Compound	Space group	Case	Method	Remark	Result
CoRuSc6 (100) surface	#139	d_slab = 8.9 Å	HSE06 hybrid DFT	-	N(E) within ~0.2 eV of E_F 0.532 states/eV per atom; spin polarisation near the Fermi level 45.92 %; maximum site-projected spin moment 1.650 Bohr magnetons
Zr2TiAl	Fm-3m	(110) surface, 9.5 Å film	HSEsol	-	N(E) within ~0.2 eV of E_F 0.647 states/eV per atom; spin polarisation near the Fermi level -21.77 %; maximum site-projected spin moment 1.822 Bohr magnetons
YRhBi2	C2/m	-	SOGGA	-	N(E) within ~0.2 eV of E_F 0.715 states/eV per atom
TiCo2P2	P-3m1	-	PBEsol+SOC	-	N(E) within ~0.2 eV of E_F 0.770 states/eV per atom
TiV2	-	film with its surfaces parallel to the (110) planes, approximately 9 Å thick	r2SCAN meta-GGA	-	N(E) within ~0.2 eV of E_F 1.461 states/eV per atom
Au2Ba (100) surface	#141	d_slab = 8.9 Å	DFT (PBEsol)	-	N(E) within ~0.2 eV of E_F 0.459 states/eV per atom
LaSc2Y2	#127	-	HSE06 hybrid DFT	-	N(E) within ~0.2 eV of E_F 0.903 states/eV per atom
ordered Sr0.375Ca0.625 (11-20) surface	#166	d_slab = 4.0 Å	r2SCAN meta-GGA	doubtful	N(E) within ~0.2 eV of E_F 1.726 states/eV per atom